Computed values

## Ga<sub>2</sub>In<sub>6</sub>SeS<sub>7</sub> (P1, triclinic)
r2SCAN+rVV10 results
bulk modulus: 34 GPa

## SnFe<sub>7</sub> (Im-3m, cubic)
r2SCAN results
density: 8.25 g/cm³
energy above competing phases: 73 meV/atom
cohesive energy: 4.42 eV/atom
states at Fermi level: 0.47 per eV per atom

## LaPa6TaO19 (P-6c2), no spin
r2SCAN results
volume: 15.7 Å³ per atom

## NbTa<sub>2</sub>B<sub>2</sub> (P4/mbm, tetragonal), (301) surface
r2SCAN results
surface energy: 3.39 J/m²

## zincblende aluminum nitride, temperature: 300, grain: 20
HSE06 results
lattice thermal conductivity along c at 300 K by the Boltzmann equation in HSE06: 313.63 W/(m K)
lab value: AlN (P63mc): thermal conductivity 285 W/(m K) (300 K)

## Al2BiAs (I-42d)
r2SCAN results
density: 5.18 g/cm³
energy above competing phases: 35 meV/atom
cohesive energy: 3.37 eV/atom

## monoclinic hafnium molybdate (C2/c, monoclinic), (110) surface
r2SCAN results
ionization potential: 9.23 eV

## NbTa<sub>2</sub>Ti<sub>4</sub>Al<sub>3</sub>O<sub>20</sub> (Pnc2, orthorhombic)
r2SCAN results
bulk modulus: 227 GPa

## ZnNiGe2O6 (R3)
r2SCAN+U results
calculated band gap: 3.38 eV

## TiNiTe<sub>2</sub> (P-3m1, trigonal), NSP calculation
r2SCAN results
energy of formation: -0.48 eV per atom

## TiCoB (Pnma)
r2SCAN results
bulk modulus: 242 GPa

## SnGeS<sub>2</sub> (R3m, rhombohedral)
HSE06 results
calculated band gap: 1.24 eV

## BiSb2As (Cm)
r2SCAN+rVV10 results
net moment: 0.00 μB per atom

## HgMg<sub>5</sub>Si (P4/mmm, tetragonal)
r2SCAN results
net moment: 0.00 μB per atom

## Zr<sub>2</sub>O<sub>3</sub>S (P4/nmm, tetragonal)
r2SCAN results
shear modulus: 105 GPa
Young's modulus: 269 GPa

## PaNTe (P4/nmm)
r2SCAN+D4 results
volume: 22.0 Å³ per atom